Crystal, Symmetry, Functional, Highest lattice vibrational frequency [cm⁻¹], Frequency of the highest longitudinal optical (LO) mode at the Γ point [cm⁻¹], Mean phonon frequency [cm⁻¹], ΘD from the first moment of the phonon DOS [K], Largest phonon band gap [cm⁻¹], Vibrational zero-point energy [meV/atom]
CuScS2, C2/m, r²SCAN, 389, 376, 209, 402, 0, 39.0